Crystal & Space group & Case & Functional & Remark & Surface energy [J/m2] \\
\hline
Hf2CH2 & P-3m1 & (0001) surface & r2SCAN & - & 1.23 \\
K2InGaSn4 & Cc & (111) surface & r2SCAN+rVV10 & may be polar & 0.60 \\
CoIr2S4 & Fd-3m & (111) surface & r2SCAN+rVV10 & - & 1.67 \\
CaTiPd2Bi2 & I-42d & (103) surface & r2SCAN & perhaps lowered by a distortion & 0.96 \\